DFT results

We ran LDA on r2SCAN+rVV10 geometries on an unsupported 8-cation-layer (011) slab cleaved from ferroelectric o-HfO2 (Pca21) (polar c axis, coverage of 1 NH3 per 37 Å² on each face) (remark: not checked against measurements) and found that its energy of the uncleaved crystal above the bulk monoclinic phase (space group P21/c) is 48.6 meV per cation.
When a free-standing (110) slab of tetragonal (P42/nmc) ZrO2 with 6 cation layers (indexed with a = 3.6 Å, b = 3.6 Å, c = 5.2 Å, coverage of 1 H2O per 26 Å² on each surface) is calculated with LDA on r2SCAN+rVV10 geometries (remark: not checked against measurements), the energy of the uncleaved crystal above the bulk monoclinic phase (space group P21/c) is 54.7 meV per cation.
We ran LDA on r2SCAN+rVV10 geometries on a free-standing (001) film of 6 cation layers cut from polar orthorhombic (Pca21) Hf0.5Zr0.5O2 (polar axis c, Hf and Zr in alternate planes, with 1 × (O replaced by 2 Cl) on each face per 26 Å² cell, faces named by its polarization as cut) (remark: not checked against measurements) and found that its energy of the uncleaved crystal above the bulk monoclinic phase (space group P21/c) is 43.9 meV per cation.